- In2CrAlO6 (R3): r²SCAN orientationally averaged effective hole mass (harmonic average) 3.226 mₑ, Hill-averaged shear modulus G_H 100.6 GPa, isotropic Young's modulus in the Voigt–Reuss–Hill (VRH) scheme 257.5 GPa, single-crystal elastic constant C11 375.6 GPa, single-crystal elastic constant C12 165.0 GPa, single-crystal elastic constant C13 116.8 GPa